| crystal | symmetry | system | theory | remark | result |
|---|---|---|---|---|---|
| ordered GeSe0.25S0.75 | P-1, no. 2 | N replacing Se, chemically ordered alloy | r²SCAN+rVV10 | - | minimum N–Ge interatomic distance in charge state 0 1.89 Å; off-centre displacement of the N atom at charge 0 0.58 Å; minimum N–Ge interatomic distance in charge state -1 1.92 Å; off-centre displacement of the N atom at charge -1 0.51 Å |
| clean 4H-SiC (11-20) | - | surface Si atom (bonded to H and 3 C; level with the adsorbate-free surface's top heavy atom) beside reacted PH3 (split into PH2 (on C) and H (on Si)), areal coverage of 0.93 per square nanometer | r²SCAN ΔSCF on r²SCAN+rVV10 geometries | its lab check passed, but had no case like this; other products may be lower | E_B(Si 2p3/2) (adsorbate-free surface E_vac = 0, calibrated to one experimental line) 105.39 eV; Si 2p3/2 binding energy shift relative to the substrate peak -0.15 eV; ΔBE_initial(Si 2p3/2) vs. substrate peak -0.42 eV; core-hole screening contribution to the Si 2p3/2 BE shift relative to the substrate signal 0.27 eV |
| gaseous SiCl2I2 | - | name: dichlorodiiodosilane | binary-encounter-Bethe (BEB) theory on G0W0 levels//ωB97X-D3(BJ) | not checked against measurements | peak position of the electron-impact ionization cross section 60 eV |
| amorphous GaZnO_x (Ga/Zn = 1/1) | - | O atom (bonded to 2 Ga and 1 Zn; 3.54 Å from the defect) at interstitial H (charge +1; as a hydroxyl; nearest metals Ga at 2.4 Å, Ga at 2.5 Å, Ga at 2.6 Å, Zn at 2.9 Å and Zn at 3.1 Å) | r2SCAN | such values missed their lab check; a learned potential made the glass; includes a lasting rearrangement of the glass | C_Q (e²qQ/h) of ¹⁷O 5.28 MHz; η_Q 0.58 |
| bixbyite indium oxide | - | Zr replacing In complexed with an O self-interstitial, charge 0, spin 1/2, on the In site with 6 O at a mean 2.19 Å, about C1 symmetry, nucleus: Zr with 7 O at 2.01 to 2.23 Å, part of the defect, 2.01 Å from the atom with the most spin | DD-PBE0 on HSE06 geometries | this charge is never the stable one | quadrupole interaction constant eQV_zz/h for zirconium-91 41.7 MHz; Voronoi spin population of the atom -0.021 electrons |
| α-quartz SiO2(10-10) with 7.6 vicinal silanols per nm² | - | etch step (*O)2SiF2 + HF(g) + HF(g) → (*O)SiF3 + *OH + HF(g) (HF breaking the Si-O back bond, with a second HF as the proton's relay; once the site has reacted with 1 HF), 1.31 nm² cell | HSE06-D3(BJ)//r²SCAN+rVV10 | - | theoretical initial thin-slab band gap including surface states 7.31 eV; slab HOMO energy vs. vacuum before the reaction step -9.23 eV; energy of the lowest unoccupied state of the initial slab, referenced to vacuum -1.92 eV; theoretical post-step slab gap (thin slab, incl. surface states, free of gaseous products) 7.33 eV; E_HOMO of the reacted slab (E_vac = 0, any gas product removed) -9.20 eV; vacuum-aligned lowest unoccupied level of the product slab, free of gaseous products -1.87 eV |
| TaN (tantalum nitride) | P-62m, no. 189 | Sn replacing N | r2SCAN | - | Bader charge on Sn -0.67 e; Sn site moment, m(Sn) 0 μ_B; relaxation volume 21.2 Å³; d_min(Sn-Ta) 2.42 Å; d_min(Sn-N) 2.84 Å |
| near-interface Si dangling bond with two Si and one Ge back-bonds at SiO2 on Si-strained Si0.5Ge0.5(001) | - | 0.8 Å into the Si0.5Ge0.5 from interface 2, total charge 0, reaction: Si• + HCl → Si-Cl + H | HSE06 | one path at one site in one model; the released atom ends up bonded, not free; not checked against measurements | energy change from the isolated neutral dangling bond and gaseous HCl to the initial state 1.37 eV; energy of the final state with respect to the neutral dangling bond plus free HCl 0.43 eV |
| Si(100)-(2×1):H,OH with one of each on every dimer and all OH along the same edge of the row | - | C atom (in a molecule with no bond to the surface; bonded to 2 H and 2 C) of intact adsorbed EtCOOH, areal coverage of 0.85 per square nanometer | r²SCAN on r²SCAN+rVV10 geometries | the surface is metastable, as it has a lower form; at best metastable, as a reacted form is lower | ground-state Bader charge of C 0.01 e; Bader charge of C with the core hole (hole charge included) -1.08 e; Bader electrons gained by the adsorbate upon core-hole creation (overestimates the charge transfer) 0.08 |
| H out-diffusion at the stepped Ru(10-15) surface | - | 1.0 H atoms/nm², from the lowest-energy site at a depth of 2.15–4.3 Å to the lowest-energy site within 2.15 Å below the surface | rev-vdW-DF2 | not checked against measurements; not the effective barrier, as the route passes a lower minimum that would trap the atom | energy of the saddle point relative to the starting site, without zero-point energy 0.54 eV |
| amorphous In-Ga-Zn-O (In:Ga:Zn = 1:2:1) | - | O atom (neighbours Zn at 1.94 Å (which has 4 O), Ga at 1.99 Å (4 O), In at 2.10 Å (4 O), Zn at 2.11 Å (5 O); 2.41 Å from the defect) at an O vacancy (charge +2; the missing O was bonded to 1 In, 1 Ga and 1 Zn; nearest metals Zn at 2.5 Å, In at 2.8 Å, Ga at 2.9 Å, Ga at 3.2 Å and Zn at 3.3 Å) | LAK ΔSCF on r²SCAN geometries | not checked against measurements; a learned potential made the glass; without the cell's charged background, about 0.2 eV higher per unit of positive charge | O 1s core-level shift (CLS) from the mean O binding energy in the pristine film 0.50 eV |
| Cl-doped Σ3 (111)[1-10] coherent twin grain boundary of fcc Rh | - | dopant on Rh site, 3.2 dopant atoms/nm² | r²SCAN + Landauer transport | this method missed its lab check on pure metals' clean boundaries; may not be converged | excess specific resistance relative to the clean boundary 0.194 fΩ m²; specific resistance (resistance × area) 0.267 fΩ m²; mean electron reflectivity 37.2 %; G/A (Landauer) 1.390 ×10¹⁵ S/m² |